Simulation summary

Formula  Symmetry  Case  Functional  Remark  Result
TmBi2O4Cl  P4/mmm  holes  r2SCAN + SOC  -  maximum PF/τ at 300 K with a Seebeck coefficient of at least 100 μV/K in magnitude 12 ×10¹⁰ W/(m K² s)
BiP3O9  P21/c  electrons  r2SCAN + SOC  -  maximum power factor divided by relaxation time at 300 K 9.0 ×10¹⁰ W/(m K² s); maximum power factor divided by relaxation time at 600 K 16 ×10¹⁰ W/(m K² s); maximum power factor divided by relaxation time at 900 K 19 ×10¹⁰ W/(m K² s)
ZnH2Se2O8  P21/c, no. 14  conduction-band electrons  HSE06 + SOC  -  maximum power factor divided by relaxation time at 300 K 3.0 ×10¹⁰ W/(m K² s); maximum power factor divided by relaxation time at 600 K 8.2 ×10¹⁰ W/(m K² s); maximum power factor divided by relaxation time at 900 K 15 ×10¹⁰ W/(m K² s)
InS (indium monosulfide)  R3m, no. 160  conduction-band electrons  HSE06 + SOC  -  maximum PF/τ at 300 K with a Seebeck coefficient of at least 100 μV/K in magnitude 1.7 ×10¹⁰ W/(m K² s); maximum PF/τ at 600 K with a Seebeck coefficient of at least 100 μV/K in magnitude 4.8 ×10¹⁰ W/(m K² s)
Pt2SeS3  C2/m, no. 12  conduction-band electrons  r2SCAN + SOC  The undoped crystal's own electrons and holes change the coefficient by 10 μV/K or more up to 10¹⁸ per cm³ at 900 K, and the second set's often at heavier doping and lower temperature too. Those values hang on the gap, and on giving electrons and holes the same relaxation time. r2SCAN usually makes a gap too narrow. HSE06 gives these bands a gap of 1.45 eV  maximum PF/τ at 300 K with a Seebeck coefficient of at least 100 μV/K in magnitude 21 ×10¹⁰ W/(m K² s)
PbZrO3 (PZO)  P4mm, no. 99  conduction-band electrons  HSE06 + SOC  -  maximum power factor divided by relaxation time at 300 K 2.5 ×10¹⁰ W/(m K² s); maximum power factor divided by relaxation time at 600 K 6.8 ×10¹⁰ W/(m K² s); maximum power factor divided by relaxation time at 900 K 12 ×10¹⁰ W/(m K² s)
chalcopyrite-type NaPN2  -  conduction-band electrons  r2SCAN + SOC  -  maximum PF/τ at 900 K with a Seebeck coefficient of at least 100 μV/K in magnitude 22 ×10¹⁰ W/(m K² s)
InGeS3  C2/m  holes  HSE06 + SOC  -  maximum power factor divided by relaxation time at 300 K 12 ×10¹⁰ W/(m K² s); maximum power factor divided by relaxation time at 600 K 20 ×10¹⁰ W/(m K² s); maximum power factor divided by relaxation time at 900 K 24 ×10¹⁰ W/(m K² s)